Y on Hf's site next to interstitial H in monoclinic HfO2 [P21/c] (net spin 1 μB at charge -1 and 0 μB at charge -2, in a metastable form at charge -2) was studied in r2SCAN (remark: one charge is never the lowest (negative U); the pair isn't bound at some charges; one charge would lose its carrier to a band; this method missed its lab check), where its double acceptor level (1-/2-) above E<sub>v</sub> equals 4.88 eV and its double acceptor level (1-/2-) below E<sub>c</sub> equals -0.30 eV.

Within r²SCAN-D4//ωB97X-D3(BJ), MoOCl<sub>4</sub> + HBr → MoOBrCl<sub>3</sub> + HCl (gas-phase protonolysis) (remark: the same calculation in ωB97M-V missed its lab check on transition metals' reaction enthalpies) is found to have a heat of reaction ΔH at 298 K of -2.4 kJ/mol.

ScSi(s) formation via ScI<sub>3</sub>(g) + 5/2 SiH<sub>3</sub>Cl(g) → ScSi(s) + 3/2 SiI<sub>2</sub>(g) + 5/2 H<sub>2</sub>(g) + 5/2 HCl(g) was studied in optB88-vdW//rev-vdW-DF2 (remark: this method missed its lab check, putting depositions too far uphill), where its reaction energy without zero-point or thermal corrections equals 4.16 eV, its free energy change of the reaction at 200 °C, 1 bar of each gas equals 2.38 eV, its free energy change of the reaction at 300 °C, 1 bar of each gas equals 2.04 eV and its free energy change of the reaction at 400 °C, 1 bar of each gas equals 1.70 eV.

Within r²SCAN+rVV10, the reaction Se-Se + H2S → Se-SH + H-Se of one molecule with one Se-Se bond in amorphous GeSe2 (at one 2.35 Å bond picked as typical, with the attacked Se bonded to 1 Se and 1 Ge, and the leaving Se to 1 Se and 1 Ge at an angle of 94° to the bond, before the molecule comes) (remark: a learned potential made the glass) is found to have a net Bader charge of the selenium atom under attack of -0.22 e and a net Bader charge on the departing Se of -0.22 e.